Task: estimate the PBEsol result for Al3 Co5 Fe4 (space group Imm2).
Answer: DOS within ~0.4 eV of EF 0.515 states/eV per atom, spin polarization ratio near the Fermi energy 4.49 %, G_Hill 103.2 GPa, Hill-averaged Young's modulus 266.2 GPa, highest phonon frequency at q = 0 for the cell used in the calculation 379.3 cm⁻¹ and largest local spin magnetic moment μ_spin 2.662 μ_B

Task: estimate the r2SCAN result for neutral B_i in In1 Sr4 Zn1 (space group P4/mmm) (calculated in a cell of 24 atoms).
Answer: DOS within ~0.4 eV of EF 0.749 states/eV per atom

Q: What does PBEsol give for Be_Cr in A15 Cr3Rh (space group Pm-3n) (1 out of 24)?
A: The DOS within ~0.4 eV of EF is 1.333 states/eV per atom, the spin polarization ratio near the Fermi energy is 1.65 %, the total spin moment per cell is 1.436 μ_B and the largest local spin magnetic moment μ_spin is 0.735 μ_B.

Task: estimate the mBEEF result for Sr substituting for Y in YAgCu (space group I4mm) (1 in 9).
Answer: DOS within ~0.4 eV of EF 0.389 states/eV per atom

Q: What does r2SCAN give for a neutral Cu vacancy in AuAgCu2 (space group Pmmm) (32-atom cell)?
A: The DOS within ~0.4 eV of EF is 0.261 states/eV per atom.

Q: What does LDA give for C1 N2 Ti2 V1 (space group I4/mmm)?
A: The DOS within ~0.4 eV of EF is 0.427 states/eV per atom.

Task: estimate the PBEsol result for neutral V_In in Ag3 Cu1 In8 (space group P422) (calculated in a cell of 24 atoms).
Answer: DOS within ~0.4 eV of EF 0.404 states/eV per atom

Q: What does HSE06 give for Co3 Ir3 Mo1 W1 (space group P-6m2)?
A: The DOS within ~0.4 eV of EF is 0.327 states/eV per atom, the spin polarization ratio near the Fermi energy is -10.02 % and the largest local spin magnetic moment μ_spin is 1.795 μ_B.

Task: estimate the r2SCAN result for C2 Hf2 Mo1 N1 (space group Imm2).
Answer: DOS within ~0.4 eV of EF 0.338 states/eV per atom

Q: What does r2SCAN+D3(BJ) give for ordered PtSe1.5Te0.5 (space group P3m1)?
A: The DOS within ~0.4 eV of EF is 0.281 states/eV per atom.

Task: estimate the r2SCAN+SOC result for a neutral Si vacancy (site 2 of 2) in SrLaRu2Si2 (space group P4mm) (24-atom cell).
Answer: DOS within ~0.4 eV of EF 0.563 states/eV per atom

Task: estimate the N12 result for Zr2W2C3 (space group R-3m).
Answer: DOS within ~0.4 eV of EF 0.324 states/eV per atom

Task: estimate the PBEsol result for a neutral Al vacancy (site 5 of 5) in Mo2CoAl9 (space group P1) (36-atom cell).
Answer: DOS within ~0.4 eV of EF 0.586 states/eV per atom

Q: What does OFR2 give for Ag3 Au3 Sb4 Sn4 (space group P-1)?
A: The DOS within ~0.4 eV of EF is 0.413 states/eV per atom.

Task: estimate the SOGGA result for Cu2Au6In (space group Immm).
Answer: DOS within ~0.4 eV of EF 0.310 states/eV per atom

Q: What does r2SCAN give for a neutral Mo vacancy (3-fold site) in Nb2MoAlC2 (space group P3m1) (48-atom cell)?
A: The DOS within ~0.4 eV of EF is 0.390 states/eV per atom.

Task: estimate the rev-vdW-DF2 result for neutral V_Ca (next to 12 Al, 1 Ca and 3 La) in Al8 Ca3 La1 (space group R3m) (calculated in a cell of 48 atoms).
Answer: DOS within ~0.4 eV of EF 0.538 states/eV per atom

Q: What does HSE06 give for Ti2V4Co5Ir (space group Imm2)?
A: The DOS within ~0.4 eV of EF is 0.320 states/eV per atom, the spin polarization ratio near the Fermi energy is 66.68 % and the largest local spin magnetic moment μ_spin is 1.778 μ_B.

Task: estimate the PBEsol result for La2Ir3ZnGe4 (space group C222).
Answer: DOS within ~0.4 eV of EF 0.598 states/eV per atom

Task: estimate the PBEsol result for a neutral H interstitial in YRhGe (space group Pnma) (24-atom cell).
Answer: DOS within ~0.4 eV of EF 0.509 states/eV per atom

Q: What does r2SCAN+SOC give for O substituting for S in Ti2InS (space group R3m) (1 in 7)?
A: The DOS within ~0.4 eV of EF is 0.665 states/eV per atom.

Q: What does HSE06 give for Pb_Ga in Ga1 Ir1 O6 Sr1 (space group P312) (1 out of 6) (remark: doubtful: this method may have relaxed the cell to another structure than the given one)?
A: The DOS within ~0.4 eV of EF is 0.301 states/eV per atom.

Task: estimate the r2SCAN result for Ti2Rh8ZnIn3Ga2 (space group I4/mmm).
Answer: DOS within ~0.4 eV of EF 0.424 states/eV per atom and enthalpy of mixing ΔH_mix from the P4/mmm end members TiRh4Zn2Ga and TiRh4In2Ga -4.843 meV/atom

Q: What does PBEsol give for Hg_Zn in Pd1 Pt5 Zn2 (space group Pbam) (1 out of 8)?
A: The DOS within ~0.4 eV of EF is 0.800 states/eV per atom.